1. cubic Y2O3 in Ia-3, interstitial B: HSE06 dNN(B–O) at q = -2 1.43 Å, dNN(B–O) at q = -3 1.49 Å